First-principles data

Within r²SCAN with HSE06 band edges, W replacing Si in zircon (ZrSiO4) (remark: spin-orbit coupling matters here, and is left out; less sure for a partly filled d or f shell; the host's gap may be too narrow) is found to have a (2+/+) charge transition level above the VBM of 3.43 eV, a (2+/+) charge transition level below the CBM of 3.02 eV, a (+/0) charge transition level above the VBM of 4.36 eV, a (+/0) charge transition level below the CBM of 2.08 eV, a (0/-) charge transition level above the VBM of 5.47 eV and a (0/-) charge transition level below the CBM of 0.97 eV.

the gas-phase dissociation PtF(acac) → Pt(acac) + F (acac: acetylacetonato) was studied in r²SCAN-D4//ωB97X-D3(BJ) (remark: not checked against measurements), where its ΔE_diss(0 K) equals 4.67 eV.